Computed values

| Formula | Functional | Remark | Result |
|---|---|---|---|
| the reaction AlBr3* → AlBr2* + Br* on W(110) | harmonic transition-state theory on r²SCAN+rVV10//rev-vdW-DF2 | the same calculation in rev-vdW-DF2 missed its lab check on barriers; a pose with a barely broken bond is lower | log10 of the forward rate constant in s⁻¹ at 200 °C 12.3; log10 of the forward rate constant in s⁻¹ at 300 °C 12.3; log10 of the forward rate constant in s⁻¹ at 400 °C 12.3 |
| *SiH₂Br → *SiHBr + *H over Mo(321) | harmonic transition-state theory on optB88-vdW//rev-vdW-DF2 | the same calculation in rev-vdW-DF2 missed its lab check on barriers; the saddle has no imaginary mode on a rigid slab | log10 of the forward rate constant in s⁻¹ at 200 °C 12.4; log10 of the forward rate constant in s⁻¹ at 300 °C 12.4; log10 of the forward rate constant in s⁻¹ at 400 °C 12.4; log₁₀(k_−1/s⁻¹), reverse step, per site with θ = 1 for each reacting adsorbate, T = 300 °C 6.2 |